DFT results

Crystal & Symmetry & Case & Method & Remark & Result \\
\hline
ferroelectric LiNbO3 & R3c & Mn on Nb's site & r²SCAN & - & nearest-neighbour Mn–O distance, charge state -3 2.02 angstrom; displacement of Mn from the lattice site in charge state -3 0.05 angstrom \\
gas-phase ion-pair formation e⁻ + AlCl(NMe2) → AlCl⁻ + NMe2⁺ (rearranged) + e⁻ & - & - & PBE0-D3(BJ)//ωB97X-D3(BJ) & not checked against measurements & reaction threshold energy from thermochemistry at 0 K 7.53 eV \\
(101) surface of α-cristobalite SiO2 with 4.9 Q³ silanols per nm² & - & reaction O-La(C5H5)2* + H2O → O-La(C5H5)(OH)* + CpH (co-reactant's ligand exchange; following O-H* + LaCp3 → O-La(C5H5)2* + CpH; the grafted La is bonded to two O and two OH of the surface), 1.63 nm² supercell & r2SCAN+rVV10 & this method missed its lab check on barriers; a lower path may exist & E_act (adsorbed reactants → TS) 1.06 eV; transition state energy ETS referenced to the non-interacting reactants 0.22 eV; Ea,rev (from adsorbed products) 0.37 eV; effective barrier with desorption included (largest climb from any state to a later one along the reaction path) 1.14 eV \\
zircon (ZrSiO4) & - & defect pair of La incorporated on the Zr sublattice and N incorporated on the O sublattice, charge 0, spin 1, about Cs symmetry, nucleus: N with 1 Si at 1.79 Å, 1 Zr at 2.29 Å and 1 La at 2.67 Å, part of the defect and with the most spin & PBEsol on HSE06 geometries & the ground state is unsure & a_iso(¹⁴N) 17.6 MHz; nitrogen-14 anisotropic hyperfine parameter (A∥ − a)/2 -18.2 MHz; ¹⁴N quadrupole coupling constant e²qQ/h -4.45 MHz; N↑ − N↓ in the atom's Voronoi cell 1.508 electrons \\
α-quartz germanium(IV) oxide & - & Al incorporated on the Ge sublattice, charge +1, spin 1, about C2 symmetry, nucleus: Ge with 4 O at 1.73 to 1.76 Å, 4.02 Å from the atom with the most spin, mean of 2 alike & DD-PBE0 on HSE06 geometries & - & ⁷³Ge quadrupolar coupling constant -17.0 MHz; N↑ − N↓ in the atom's Voronoi cell 0.000 electrons \\
amino-functionalized (001) facet of monoclinic-phase HfO2, carrying 3.8 NH2 bridges and 3.8 OH bridges per nm² & - & surface Hf atom (bonded to 5 O and N, and to N of the adsorbate; 1.2 Å below the adsorbate-free surface's top heavy atom) beside intact adsorbed NH3, areal coverage of 0.95 per square nanometer & r2SCAN+rVV10 & the surface is metastable, as it has a lower form & Hf-O bond length (min) 2.00 angstrom; longest Hf–O bond 2.24 angstrom; hafnium–nitrogen bond length 2.22 angstrom; Hf–N bond length to the adsorbate 2.42 angstrom \\
cuprite red copper oxide & - & defect pair of Zn incorporated on the Cu sublattice and Zn incorporated on the Cu sublattice, ground-state structure at each charge state q & HSE & the pair may not be bound; not checked against measurements & transition level ε(+2/+1) measured from the VBM 0.70 eV; pressure coefficient of the (+2/+1) charge transition level with respect to the valence band edge 12 meV/GPa; linear pressure coefficient of E_CBM − ε(+2/+1) 12 meV/GPa \\
amorphous In-Ga-Zn oxide (In:Ga:Zn = 10:1:1) & - & O atom (neighbours In at 2.10 Å (which has 4 O), In at 2.11 Å (6 O), In at 2.12 Å (5 O), Zn at 2.49 Å (5 O); 3.54 Å from the defect) at an O vacancy holding one H (charge 0; as H on metal; the missing O was bonded to 2 In and 1 Ga; nearest metals In at 2.1 Å, Ga at 2.2 Å, In at 2.4 Å, Zn at 3.8 Å and In at 3.9 Å) & r²SCAN & not checked against measurements; a learned potential made the glass; it may ionize in a larger cell; this form is never the stable one in HSE06 & one-third of the trace of the ¹⁷O hyperfine tensor -46.3 MHz; principal ¹⁷O HFCC (smallest in magnitude) -34.1 MHz; ¹⁷O hyperfine coupling Ayy (intermediate-magnitude principal value) -34.4 MHz; largest-magnitude principal component of the oxygen-17 hyperfine interaction -70.5 MHz \\
anatase titanium(IV) oxide & - & defect pair of Mg incorporated on the Ti sublattice and N incorporated on the O sublattice, charge 0, spin 1/2, about Cs symmetry, nucleus: O with 3 Ti at 1.91 to 1.99 Å, 2.69 Å from the atom with the most spin, mean of 2 alike & r2SCAN on HSE06 geometries & - & ¹⁷O NQCC -0.80 MHz; N↑ − N↓ in the atom's Voronoi cell 0.017 electrons \\
single H2O molecule on freestanding single-layer h-BN with a 13-atom pore of the three rings around one B, its 9 edge atoms each terminated by one H & - & - & r2SCAN+rVV10 & - & zero-point energy correction at the permeation transition state relative to the free gas 0.036 eV \\
Aurivillius-phase strontium bismuth tantalum oxide & Cmc21, no. 36 & interstitial N & r²SCAN & - & nitrogen Bader net charge at a total defect charge of +5 0.87 e; nitrogen Bader net charge at a total defect charge of +3 0.48 e; nitrogen Bader net charge at a total defect charge of 0 -0.54 e; nitrogen Bader net charge at a total defect charge of -1 -0.85 e; nitrogen Bader net charge at a total defect charge of -3 -1.52 e \\
CHCCC on (010)-oriented ScSi with a mixed Sc/Si terminating layer (crystal axes chosen so that c < a < b) & - & - & optB88-vdW//rev-vdW-DF2 & the same calculation in rev-vdW-DF2 missed its lab check & formation energy relative to CH4(g) and H2(g) 6.08 eV \\
GaN(10-10), initially unterminated, after 1.0 N/nm² were exchanged for 3 F each & - & 0.99 nm² surface cell & rev-vdW-DF2//r2SCAN+rVV10 & - & vacuum level offset between the modified and unmodified surfaces (modified minus unmodified), referenced to the bulk-like region of the slab 1.23 eV \\
polar orthorhombic (Pca21) ZrO2 with Ba on 6.25% of the cation sites and Nb on 12.5% of the cation sites & - & stress-free, one quasi-random Zr26Nb4Ba2O64 cell, uniform polarization reversal through the tetragonal structure & GGA-PBEsol & the same calculation in r2SCAN+rVV10 missed its lab check; real films switch at far lower fields & intrinsic coercive field from the maximum slope of the switching path, forward 9.1 MV/cm; backward intrinsic coercive field (maximum-slope estimate from the switching path) 9.8 MV/cm \\
Ce-doped anatase TiO2 (I41/amd) with 3.12% of the Ti sites substituted (9.1×10²⁰ cm⁻³) & - & neutral dopants in a periodic supercell, undoped r2SCAN lattice parameters, without SOC & LAK on r2SCAN geometries & not checked against measurements & no. of free carriers per dopant (host conduction or valence band) 0.00 \\
a-HfO2/ML-MoS2 & - & S atom (bonded to 3 Hf at 2.48 to 3.02 Å; 0.6 Å from the defect's centre; 0.5 Å into the amorphous HfO2 from the interface) at an O vacancy (charge 0; 1.1 Å into the amorphous HfO2 from the interface) in a stack & PBEsol ΔSCF on HSE06+D3(BJ) geometries & atoms' shifts narrowly missed their lab check; one small model of the interface; includes a wider rearrangement of the stack; atoms move off their sites & EB(S 2p, with defect) − EB(S 2p, same atom without defect) -2.02 eV; initial-state component of the S 2p CLS vs. the same atom in the defect-free cell -2.47 eV; contribution of final-state screening to the sulfur 2p XPS shift compared with the same atom without the defect 0.45 eV \\